Simulation summary

formula, system, functional, remark, binding energy (positive if bound) relative to interstitial H 8.6 Å into the Si0.25Ge0.75 (Fermi level at the VBM of Si0.25Ge0.75) [eV], binding energy (positive if bound) relative to interstitial H 8.6 Å into the Si0.25Ge0.75 (Fermi level at mid-gap of Si0.25Ge0.75) [eV], binding energy (positive if bound) relative to interstitial H 8.6 Å into the Si0.25Ge0.75 (Fermi level at the CBM of Si0.25Ge0.75) [eV]
Ge dangling bond (backed by two Si and one Ge) with added H near the interface of SiO2 on relaxed Si0.25Ge0.75(001), "0.9 Å deep in Si0.25Ge0.75, measured from interface 1", r2SCAN, one site in one model; a lower structure may be missing; the same calculation in HSE06 missed its lab check, 2.24, 2.12, 1.64